TASK predicts that interstitial hydrogen near the SiO2-on-Si0.5Ge0.5(001) interface, Si0.5Ge0.5 strained to Si (2.1 Å from interface 1 inside Si0.5Ge0.5, charge-dependent bonding: 2 Si at +1, 1 Si at -1) (remark: one site in one model; shallow levels aren't counted; its depth differs with its charge) has an equilibrium charge state with EF = E_VBM of Si0.5Ge0.5 of 1 e and a favored charge state under n-type-limit conditions, EF = EC of Si0.5Ge0.5 of -1 e.
r2SCAN gives a Si vacancy near the interface of pseudomorphic Si0.5Ge0.5 on Si(001) (0.7 Å into the Si0.5Ge0.5 from interface 1, at a site bonded to 2 Ge + 2 Si) (remark: one site in one model; shallow levels aren't counted) an equilibrium charge state with EF = E_VBM of Si0.5Ge0.5 of 0.00 e and a favored charge state under n-type-limit conditions, EF = EC of Si0.5Ge0.5 of -2 e.